Computed values

AlAs₅Ga₂In₂ [I4̄m2, #119], Mg replacing In (MgIn), 1/6 substitution by DFT (LDA) (remark: doubtful: it includes the strain energy of another functional's geometry) -> energy of substitution 0.11 eV
Mg₂Mo₃O₈ [P6₃mc, #186], In replacing Mg (InMg) (6-fold site), 1/4 substitution by DFT-PBEsol (remark: doubtful: a label or description may not fit the structure that was computed) -> energy of substitution 3.01 eV